First-principles data

Compound, Case, Theory, Remark, "IE of occupied level 13, numbered from the top with degenerate levels merged [eV]", "IE of occupied level 14, numbered from the top with degenerate levels merged [eV]", "IE of occupied level 15, numbered from the top with degenerate levels merged [eV]", "IE of occupied level 16, numbered from the top with degenerate levels merged [eV]", "IE of occupied level 17, numbered from the top with degenerate levels merged [eV]", "IE of occupied level 18, numbered from the top with degenerate levels merged [eV]"
gaseous Cu(OAc)2, name: bis(acetato)copper, G0W0@ωB97X-D3(BJ)//ωB97X-D3(BJ), not checked against measurements, 13.1, 13.6, 13.7, 14.1, 14.2, 14.3
gaseous ZrCl2(NEt2), name: dichloro(diethylamido)zirconium, G0W0@ωB97X-D3(BJ)//ωB97X-D3(BJ), not checked against measurements, 14.8, 16.2, 16.6, 19.5, 21.1, 23.3